Computed values

Within HSE06+D3, a nanosheet of FeC6Sn2N6 in P-3, #147 (2 layers) (remark: doubtful: the cell isn't fully relaxed) is found to have a calculated minimum direct band gap of 5.027 eV.
A nanosheet of SiS in Cmc21, #36 (2 layers) was studied in HISS, where its calculated minimum direct band gap equals 1.215 eV.
Within HSE06, the wurtzite-derived CdGeN2(010) surface (10.3 Å film) is found to have a calculated minimum direct band gap of 2.286 eV.
Within HSE06, HgZn2SSe2 in Imm2, #44 is found to have a calculated minimum direct band gap of 1.377 eV.